First-principles data

According to harmonic transition-state theory on rev-vdW-DF2, the reaction MoF6* + BH2* → MoF5* + BH2F* on Mo(321) (remark: this method missed its lab check on barriers; a lower path, on which other bonds change too, may exist; only an estimate, as no saddle converged; a reactant or product has no intact minimum) has a log10 kb (s⁻¹ per site, unit coverages) at 300 °C of -7.3.

At the harmonic transition-state theory on RPBE//rev-vdW-DF2 level, *MoH2 + *H → *MoH + *H2 on MoSi2(10-11) (hexagonal, Si-terminated) (remark: the saddle is only one stage's, and another may be higher; DFT didn't follow the whole path) shows a log10 kb (s⁻¹ per site, unit coverages) at 300 °C of 8.4.